Calculated properties

Y₅Ga₃Ge (No. 8) | r²SCAN | mean nearest-neighbour distance of Ga: 2.592 Å | mean nearest-neighbour distance of Ge: 2.596 Å
Y5Ga2Ge2 (Cm) | r²SCAN | mean nearest-neighbour distance of Ga: 2.610 Å | mean nearest-neighbour distance of Ge: 2.610 Å